Crystal & Symmetry & Theory & Mean atomic volume [A^3/atom] \\
\hline
intermetallic Ba2In3Ga & Cm & DFT-r2SCAN & 31 \\
Mn20Si12C & P2/m & DFT-r2SCAN & 12 \\
potassium bismuth tin iodide (KBiSnI6) & P312 & r2SCAN+rVV10 & 45 \\
intermetallic YPd4In8 & I4/mmm & DFT-r2SCAN & 20 \\
NiAl2Si & Pnma & DFT-r2SCAN & 14 \\
Hf2Ag3In2 & C2/m & DFT-r2SCAN & 20 \\
AgTa2Te4 & Pm & r2SCAN+rVV10 & 26 \\
intermetallic Ti7V6 & R-3m & DFT-r2SCAN & 16 \\
copper zinc germanide (Cu6ZnGe) & P-6m2 & DFT-r2SCAN & 12 \\
CsYSeS & P-3m1 & r2SCAN+rVV10 & 30 \\
scandium copper germanide (Sc6Cu5Ge) & Immm & DFT-r2SCAN & 17 \\
strontium bismuth titanium oxide (Sr2BiTiO6) & R-3 & DFT-r2SCAN & 14 \\